## orthorhombic W4Si3Ge5 (space group Imm2), P = 5 GPa
HSE results
density of states within about 0.4 eV of the Fermi energy: 0.102 states/eV per atom

## tetragonal Mo-Cr compound Mo4Cr (space group I4/m)
SevenNet-l3i5 (machine-learned potential) results
remark: without LO-TO splitting
maximum zone-center phonon frequency (no LO-TO splitting): 215 cm⁻¹